Computed values

ordered Sc₀.₂₅Al₀.₇₅N (space group Pmn2₁, no. 31) by r2SCAN's gap, shifted by Allen-Heine-Cardona theory (PBEsol) and a learned potential's expansion (of a structure that only it relaxed) -> computed band gap at 300 K 3.71 eV